We ran HSE06 on r²SCAN geometries on substitutional Ni on the Si site at the C core of the vacancy Frank partial in CSi [P6₃mc] (4H polytype, b = 1/4[0001], line direction ⟨11-20⟩, fault plane (0001), lowest-energy core found, one defect every 12.3 Å along the line) (remark: not checked against measurements; an electronic state is unsure) and found that its -1/-2 charge-state transition energy in the bulk crystal, away from the dislocation, referenced to the bulk valence band edge is 2.28 eV.